Simulation summary

r2SCAN+SOC run on YAgS2 (P2/m), (100) surface, 6.5 Å film finished: ionization potential = 5.1 eV